gas-phase dissociative electron attachment e⁻ + HfCl3(OPh) → HfCl2(OPh)⁻ + Cl by ωB97M-V//ωB97X-D3(BJ) (remark: not checked against measurements) -> thermochemical threshold at 0 K 4.09 eV
2H-aluminum nitride, complex of B at the Al position and a vacant Al site, charge -2, spin 1/2, about C1 symmetry, nucleus: Al with 4 N at 1.88 to 1.94 Å, 1.94 Å from the atom with the most spin by DD-PBE0 on HSE06 geometries -> ²⁷Al quadrupolar coupling constant 5.40 MHz, spin density integrated over the atom's Voronoi cell 0.000 electrons
the reaction SiC(CH3)(NCH3)2* → Me-amd* + Si* on Ir(111), Me-amd: N,N'-dimethylacetamidinate by rev-vdW-DF2 (remark: not checked against measurements) -> energy change of the surface reaction, each species adsorbed on its own -2.76 eV
pentamolybdenum trisilicide (Mo5Si3) (I4/mcm), (100)-oriented surface, outer planes as cut: Mo2Si2/Mo2/Si2/Mo2 at depths of 0.0/0.7/1.6/2.2 Å, axes: 9.7 × 9.7 × 4.9 Å by RPBE//rev-vdW-DF2 (remark: not checked against measurements) -> specific surface energy (at mid-range chemical potentials) 2.8 J/m^2
reaction SiH2Cl* → SiHCl* + H* on Si-terminated ZrSi2(021) (axes c < a < b) by rev-vdW-DF2 -> transition-state Si–H bond length for the bond being broken 2.10 Å, abs(ν_imag) at the TS, rigid slab 549 1/cm, q_ads(TS), net Bader charge -0.66 e, ZPE difference between transition state and initial state -0.10 eV
V_O in amorphous Ga-Zn-O (Ga:Zn = 1:1 at. ratio), averaged over 5 sites whose O site has 1 Ga and 2 Zn neighbours, Fermi energy at the CBM, μ taken from ½O2 by HSE06 (remark: a learned potential made the glass; not checked against measurements) -> charged-state formation energy (q = +2) 4.55 eV
pristine monoclinic ZrO2(-111), O atom (in C2H3O2; bonded to C, and to Zr of the surface; one of 2 alike) of reacted acetic acid (split into C2H3O2 (on Zr) and H (on O)), 0.75 nm⁻² coverage by r²SCAN ΔSCF on r²SCAN+rVV10 geometries (remark: its lab check passed, but had no case like this; other products may be lower) -> O 1s core ionization energy (relative to the vacuum level of the surface with no adsorbate, calibrated using one experimental peak) 537.12 eV, EB(O 1s) − EB(substrate O 1s) 1.97 eV, O 1s core-level shift excluding final-state screening, relative to the same line of the substrate 0.78 eV, final-state contribution to the O 1s core-level shift relative to the substrate peak 1.19 eV
gaseous FNO2⁻, doublet, much stretched, anion of: nitryl fluoride by ωB97X-D3(BJ) -> harmonic frequency ω_1 (of 6 modes, lowest first) 213 1/cm, harmonic frequency ω_2 (of 6 modes, lowest first) 255 1/cm, harmonic frequency ω_3 (of 6 modes, lowest first) 487 1/cm, harmonic frequency ω_4 (of 6 modes, lowest first) 779 1/cm, harmonic frequency ω_5 (of 6 modes, lowest first) 1355 1/cm, harmonic frequency ω_6 (of 6 modes, lowest first) 1606 1/cm
process BrF2(g) + e⁻ → BrF(g) + F⁺(g) + 2e⁻ by B2GP-PLYP-D3(BJ)//ωB97X-D3(BJ) (remark: not checked against measurements) -> thermochemical threshold at 0 K 18.63 eV
α-cristobalite SiO2(101) with 4.9 single silanols per nm², Si atom (in SiH2; bonded to 2 H, and to O and Si of the surface) of reacted SiH2 (turned into H3OSi (with OH from the slab, on Si)), coverage 0.61 per nm² by HSE06 ΔSCF on r²SCAN+rVV10 geometries (remark: its lab check passed, but had no case like this; other products may be lower) -> Si 2p3/2 core ionization energy (relative to the vacuum level of the surface with no adsorbate, calibrated using one experimental peak) 106.85 eV, EB(Si 2p3/2) − EB(substrate Si 2p3/2) -1.84 eV
beta-gallium oxide (C2/m), C at the O position, threefold-coordinated O site with two tetrahedral Ga neighbors, neutral charge state, C relaxed off-center, defect concentration 1×10²⁰ cm⁻³, directionally averaged by PBEsol (partly with r²SCAN force constants) + T-matrix and Boltzmann transport (remark: the same calculation in r2SCAN missed its lab check) -> phonon thermal conductivity at 200 K 23.7 W m-1 K-1, phonon thermal conductivity at 400 K 11.1 W m-1 K-1, phonon thermal conductivity at 600 K 7.41 W m-1 K-1
1T-PtS2 monolayer, free-standing, with adjacent upper-face and lower-face S vacancies at minimum separation and one Rh atom, adsorption minimum, periodically repeated 46-atom sheet by HSE06+rVV10 on r²SCAN+rVV10 geometries -> highest occupied eigenvalue aligned to the electrostatic vacuum potential on the atom's side -6.19 eV, energy of the lowest unoccupied state referenced to the atom-side vacuum level -4.80 eV
N in place of one Ti atom 2.2 Å below the TiN(100) surface, N does not stay on-site when relaxed by BEEF-vdW on rescaled rev-vdW-DF2 geometries (remark: the same calculation in rev-vdW-DF2 missed its lab check on pure metals) -> formation energy of substitutional N at the Ti site relative to NH3(g) − 3/2 H2(g) and Ti(s) 4.87 eV
amorphous mixed oxide of indium, gallium and zinc in the atomic proportions 10:1:1, In atom (with a share of the trapped electrons; neighbours O at 2.16, 2.22, 2.31 and 2.41 Å; nearest metal In at 3.19 Å; 1.85 Å from the defect) at an O vacancy (charge 0; the missing O was bonded to 3 In; nearest metals In at 1.9 Å, In at 2.0 Å, In at 2.3 Å, In at 3.5 Å and In at 3.8 Å) by r²SCAN (remark: a learned potential made the glass; it may ionize in a larger cell) -> sphere-projected s population difference for the same atom (defective minus defect-free) 0.15
Cu(111) (bare) versus SiOCH, represented by methylated amorphous SiO2 with 2.8 Si–CH3 and 1.4 OH per nm², initial uptake of pentakis(dimethylamido)tantalum after the inhibitor acetylacetone (enol) (100 Pa; a layer with a one-molecule gap in each cell wherever it stays), precursor gas at 10 Pa by transition-state theory on rev-vdW-DF2//r²SCAN+rVV10 (no better than guessing on published processes) (remark: this method missed its lab check on sticking probabilities; first steps on ideal surfaces, not a film's selectivity; one patch of a glass that a learned potential made; the slab may have a lower form; this approach missed its lab check on selectivity; uptake on Cu(111) may be too high) -> log10 of the uptake rate ratio of Cu(111) to SiOCH at 150 °C -0.9, log10 of the uptake rate ratio of Cu(111) to SiOCH at 250 °C -1.8, log10 of the uptake rate ratio of Cu(111) to SiOCH at 350 °C -2.2
Si(001)-(2×1):H surface, apart from the reacting sites, reaction SiH2CH3* → SiH* + CH4(g) (elimination from an adsorbed fragment; the group's CH3 leaves with one of its own H atoms) at the two atoms of one dimer (Si-SiH2CH3 and Si-H), 2.36 nm² supercell by r²SCAN+rVV10 -> ZPE correction to Ea -0.07 eV, ΔZPE of reaction (to separated products) -0.03 eV